Simulation summary

O/Ni(111) at +2% strain
functional: HSE06 (VASP)
O adsorption energy at 1/4 ML coverage: -2.14 eV
O adsorption energy (θ = 1/4 → 1/2 ML): -0.929 eV
Φ(1/4 ML) − Φ(clean): 1.32 eV

chemisorbed O on 1 ML Cu/Ru(0001)
functional: the mean of r²SCAN and BEEF-vdW
O adsorption energy at 1/4 ML coverage: -1.93 eV
O adsorption energy (θ = 1/4 → 1/2 ML): -0.832 eV
incremental adsorption energy of O from 1/2 to 1 ML coverage: 0.621 eV
Φ(1/4 ML) − Φ(clean): 0.89 eV
ν(O–surface) at 1/4 ML coverage: 409 cm⁻¹
E(swapped) − E(unswapped) for the top two layers under oxygen: 0.17 eV per atom

oxygen on +2%-strained Pt_ML/Rh/Ru(0001)
functional: BEEF-vdW (Quantum ESPRESSO)
O adsorption energy at 1/4 ML coverage: -0.712 eV
O adsorption energy (θ = 1/4 → 1/2 ML): -0.194 eV
incremental adsorption energy of O from 1/2 to 1 ML coverage: 0.654 eV
ν(O–surface) at 1/4 ML coverage: 433 cm⁻¹

adsorbed oxygen on a single-layer Sc skin on Zr(0001) (slab strained by +2.2%)
functional: r²SCAN (our DFT code)
O adsorption energy at 1/4 ML coverage: -6.54 eV
Φ(1/4 ML) − Φ(clean): -0.07 eV

chemisorbed O on 1 ML Ru/Re(0001)
functional: HSE06 (our DFT code)
O adsorption energy at 1/4 ML coverage: -2.97 eV
O adsorption energy (θ = 1/4 → 1/2 ML): -2.12 eV
incremental adsorption energy of O from 1/2 to 1 ML coverage: -1.64 eV
Φ(1/4 ML) − Φ(clean): 0.56 eV

oxygen on a monolayer of Pt on Ir on Au(111) at -4.8% strain
functional: the mean of r²SCAN and BEEF-vdW
O adsorption energy at 1/4 ML coverage: -1.18 eV
O adsorption energy (θ = 1/4 → 1/2 ML): -0.668 eV
incremental adsorption energy of O from 1/2 to 1 ML coverage: 0.39 eV
ν(O–surface) at 1/4 ML coverage: 466 cm⁻¹
E(swapped) − E(unswapped) for the top two layers under oxygen: -0.39 eV per atom

oxygen on +2%-strained Tc_ML/Ir/Re(0001)
functional: PET-MAD (a learned potential)
O adsorption energy at 1/4 ML coverage: -4.73 eV
O adsorption energy (θ = 1/4 → 1/2 ML): -4.52 eV
incremental adsorption energy of O from 1/2 to 1 ML coverage: -4.04 eV
ν(O–surface) at 1/4 ML coverage: 492 cm⁻¹

oxygen on a monolayer of V on Os on Ru(0001) at -3% strain
functional: the mean of r²SCAN and BEEF-vdW
O adsorption energy at 1/4 ML coverage: -5.59 eV
O adsorption energy (θ = 1/4 → 1/2 ML): -4.85 eV
incremental adsorption energy of O from 1/2 to 1 ML coverage: -3.64 eV
ν(O–surface) at 1/4 ML coverage: 534 cm⁻¹

atomic oxygen on the V monolayer supported on Os/Pd(111) at a strain of +4%
functional: PET-MAD (a learned potential)
O adsorption energy at 1/4 ML coverage: -7.33 eV
O adsorption energy (θ = 1/4 → 1/2 ML): -5.59 eV
incremental adsorption energy of O from 1/2 to 1 ML coverage: -5.50 eV
ν(O–surface) at 1/4 ML coverage: 537 cm⁻¹

oxygen on a monolayer of Re on Ru on Pd(111) at -4.9% strain
functional: r²SCAN (our DFT code)
O adsorption energy at 1/4 ML coverage: -3.30 eV
O adsorption energy (θ = 1/4 → 1/2 ML): -3.32 eV
incremental adsorption energy of O from 1/2 to 1 ML coverage: -3.03 eV
ν(O–surface) at 1/4 ML coverage: 570 cm⁻¹

adsorbed oxygen on a single-layer Ni skin on Cu(111) (slab strained by +3%)
functional: PET-MAD (a learned potential)
O adsorption energy at 1/4 ML coverage: -4.06 eV
O adsorption energy (θ = 1/4 → 1/2 ML): -3.21 eV
incremental adsorption energy of O from 1/2 to 1 ML coverage: -1.62 eV
ν(O–surface) at 1/4 ML coverage: 472 cm⁻¹

O/Ru(0001) at +8% strain
functional: r²SCAN (VASP, four layers)
O adsorption energy at 1/4 ML coverage: -3.35 eV
O adsorption energy (θ = 1/4 → 1/2 ML): -2.60 eV
incremental adsorption energy of O from 1/2 to 1 ML coverage: -2.21 eV
Φ(1/4 ML) − Φ(clean): 0.30 eV
ν(O–surface) at 1/4 ML coverage: 400 cm⁻¹